DFT results

[PBEsol+DMFT] tetragonal Lu3CoNi2 intermetallic (#123): maximum long-time d-shell magnetic moment in the paramagnetic phase = 0.473 Bohr magnetons, maximum equal-time d-shell moment = 1.496 Bohr magnetons, quasiparticle mass enhancement factor m*/m_b = 1.565
[MACE-MPA-0 (machine-learned potential)] tetragonal potassium silver niobium oxide K2AgNbO4 (#82): volume = 20.5 A^3/atom
[optB88-vdW] trigonal Zr3Se4Te2 (#156): ΔH_f = -1.24 eV atom⁻¹
[r2SCAN+rVV10] PdNi2Sn (P4/mmm) (remark: doubtful: the average over energy may be far from the value at the Fermi level itself, and can even change the other way): N(E) within ~0.2 eV of E_F = 0.572 states/eV per atom
[G0W0+BSE] sinoite (Si2N2O), under biaxial strain of +0.8% in the (100) plane: n at 589 nm including e–h interaction = 1.850 [expt.: unstrained Si2N2O (sinoite, Cmc21): refractive index 1.855 (at 589 nm, middle principal value)]
[DFT (PBEsol)] W3V (Fm-3m) (remark: doubtful: two programs disagree under PBEsol): electrical resistivity at 300 K = 4.1 μΩ cm
[SevenNet-0 (machine-learned potential)] orthorhombic HfTaAl2 intermetallic (#65) (remark: doubtful: it relaxed to a cell whose proportions differ from the given one's by over 8%): lowest optical phonon frequency at Γ (imaginary shown as negative) = 61.32 cm-1
[MACE-MPA-0 (machine-learned potential)] monoclinic magnesium beryllium sulfide Mg2BeS3 (#9): ΔH_f = -1.25 eV atom⁻¹
[hybrid DFT (HSE06)] tetragonal Li2HfZnIn2 intermetallic (#107): calculated electronic band gap = 0.00 eV
[rev-vdW-DF2] trigonal NbMo3CN3 (#156) (remark: doubtful: it includes the strain energy of another functional's geometry): ΔH_f = -0.67 eV atom⁻¹
[DFT-LDA] tetragonal WPt2Cu intermetallic (#123): volume = 13.8 A^3/atom
[DFT-LDA] L12 PtNi3 (#221), +2% (110) biaxial strain, out-of-plane dimension fixed: net magnetization = 0.52 Bohr magnetons per atom [expt.: unstrained PtNi3 (Cu3Au type, Pm-3m): saturation moment per atom 0.415 μB (0 K, ordered state)]